Computed values

Crystal  System  Theory  Remark  Result
bare Ru(0001) slab  one impact of a neutral 25 eV Kr atom, incident at 90° to the surface plane, undeflected path 0.77 and 1.30 Å from Ru atoms at the top and 2.0 Å below it, respectively, target temperature 0 K, depth increasing inward from the highest host atom  r2SCAN molecular dynamics  one trajectory, not a mean  projectile depth at 1.3 fs -4.20 angstrom; projectile depth at 9.8 fs -3.55 angstrom; projectile depth at 18.4 fs -2.90 angstrom; projectile depth at 27 fs -2.25 angstrom; projectile depth at 36.1 fs -1.61 angstrom; projectile depth at 40.6 fs -1.37 angstrom
α-quartz SiO2(0001) with 9.7 geminal silanols per nm², after 6.3 exchanges per nm² of OH for F  one impact of a neutral 25 eV Ar atom, incident along the normal, on a line that passes 0.42 Å from F at the top and 1.70 Å from H 0.1 Å below the top, slab at 0 K, depths below the host's highest atom, negative above it  r2SCAN molecular dynamics  one trajectory, not a mean  projectile depth at 71.2 fs 0.16 angstrom; projectile depth at 111.7 fs 0.21 angstrom; projectile depth at 152.2 fs -0.09 angstrom; projectile depth at 233.2 fs -1.04 angstrom; projectile depth at 273.7 fs -1.57 angstrom
bare W(100) slab  one impact of a neutral 25 eV He atom, incident at 90° to the surface plane, undeflected path 1.63 and 1.06 Å from W atoms at the top and 1.5 Å below it, respectively, target temperature 0 K, depth increasing inward from the highest host atom  r2SCAN molecular dynamics  the slab is thin for this impact; one trajectory, not a mean  projectile depth at 12.2 fs 0.76 angstrom; projectile depth at 14.7 fs 1.34 angstrom; projectile depth at 26.1 fs 3.79 angstrom; projectile depth at 56.6 fs 3.59 angstrom; projectile depth at 114 fs 8.63 angstrom; projectile depth at 215 fs 7.50 angstrom
(100)-oriented Si$_{0.5}$Ge$_{0.5}$ (2×1 surface reconstruction, termination of 1 Cl/dimer atom)  one impact of a neutral 5 eV H atom, normal incidence, b(Cl) = 0.53 Å and b(Ge) = 1.22 Å, with Cl 2.0 Å above the top and Ge at it, T$_{s}$ = 0 K, depth counted from the highest atom of the host, positive below  r2SCAN molecular dynamics  one trajectory, not a mean  projectile depth at 0.3 fs -4.95 angstrom; projectile depth at 2.3 fs -4.32 angstrom; projectile depth at 4.4 fs -3.69 angstrom; projectile depth at 6.4 fs -3.06 angstrom; projectile depth at 7.5 fs -2.82 angstrom; projectile depth at 9.3 fs -2.79 angstrom
hydroxylated monoclinic HfO2(001), with 7.6 bridging OH per nm², after adding 7.6 HF per nm²  one impact of a neutral 25 eV Ar atom, incident along the normal, aimed at a point 0.1 Å from the highest Hf atom, on a line that passes 0.70 Å from F at the top and 1.99 Å from H at the top, slab at 0 K, depths below the host's highest atom, negative above it  r2SCAN molecular dynamics  one trajectory, not a mean  projectile depth at 78.7 fs -0.67 angstrom; projectile depth at 96.8 fs -1.26 angstrom; projectile depth at 113.6 fs -1.87 angstrom; projectile depth at 145.9 fs -3.06 angstrom; projectile depth at 162.1 fs -3.65 angstrom